First-principles data

LDA run on Ba2BiTaO6 (I4/m, #87), uniaxial strain ∥ [001]: +1.2% finished: lowest zone-center optical phonon frequency (negative if imaginary) = 26.32 cm⁻¹
MACE-MPA-0 (machine-learned potential) run on CO2 (Ima2, #46), +2% equibiaxial strain in (010) finished: energy relative to the unstrained structure = 6.617 meV/atom, ⟨σ∥⟩ (tension positive) = 5.393 GPa
revTPSS run on ordered CdS0.5Se0.5 (P4/mmm, #123) finished: cell volume per atom = 21.6 A^3/atom
PBEsol run on Al2S3 (Cc, #9) finished: Al-site bond length averaged over the 4 nearest neighbours = 2.270 Å
PBE run on CoPt4Ni3Si8 (Pm), +2.4% uniaxial strain along [001] finished: cell length a = 5.371 Å, unit-cell edge length b = 3.434 Å, lattice parameter c = 12.01 Å, volumetric mass density = 9.298 g cm⁻³, average nearest-neighbor distance ⟨dNN⟩ = 2.355 Å, minimum first-shell distance around Ni = 2.261 Å
GW (G0W0 from PBE) run on ordered Sn0.5Si0.5O2 (Cmmm, #65), uniaxial strain ∥ [001]: +1% finished: computed minimum vertical band gap = 3.616 eV
PBE run on PtCrO2 (C2/m, #12), uniaxial [001] strain of +3%, laterally clamped finished: net magnetization = 0.00 μ_B/atom
LDA run on δ-WN (P-6m2, #187), uniaxial strain ∥ [11-20]: +1.5% finished: computed bandgap energy = 0.00 eV